First-principles data

- Sr2Zn3InSn4 (No. 115): r²SCAN Sr-4d N(E_F) per eV per Sr atom 0.12, Zn-3d N(E_F) per eV per Zn atom 0.006, In-5s N(E_F) per eV per In atom 0.050, In-5p N(E_F) per eV per In atom 0.059, Sn-5s N(E_F) per eV per Sn atom 0.037, Sn-5p N(E_F) per eV per Sn atom 0.21
- HfTi3N2 (Amm2): r²SCAN ε_1 at 633 nm 4.8, imaginary permittivity ε″ at 633 nm 18
- InTcI6 (No. 12): r2SCAN+rVV10 shifted to the HSE06 gap refractive index at 589 nm at 35° to the c axis 2.71, refractive index n_b at 589 nm 2.66, n (λ = 589 nm, E at 30° to a) 2.75
- Ta2AlB (P63/mmc): r²SCAN total DOS at the Fermi energy calculated with SOC 0.24 per eV per atom, atomisation energy per atom including spin-orbit effects 6.73 eV/atom
- La3ZrZn4 (No. 123): r²SCAN shear elastic modulus 21.7 GPa, modulus of elasticity 57.8 GPa, Poisson's ratio ν 0.33, theoretical density 6.63 g cm⁻³, inverse volume compressibility 56.2 GPa, universal anisotropy index A^U 2.8
- Ca2InGe2 (No. 127): r²SCAN unscreened plasma energy of the conduction electrons 3.76 eV, lowest of the three principal unscreened plasma energies 3.07 eV, lowest bulk plasmon energy 12.69 eV, plasmonic quality factor −ε_1/ε_2 at 633 nm 0.04, solar absorptivity of the opaque material 47 %, visible light transmission (VLT) through a 10 nm film 26 %
- Li4InBr5 (No. 156): r2SCAN+rVV10 m_h* (ab plane) 2.5 m0
- CaLaAuIn (No. 216): r²SCAN mean atoms-in-molecules (AIM) basin volume for Ca 14.8 Å^3, mean atoms-in-molecules (AIM) basin volume for La 24.4 Å^3, mean atoms-in-molecules (AIM) basin volume for Au 35.2 Å^3, mean atoms-in-molecules (AIM) basin volume for In 35.7 Å^3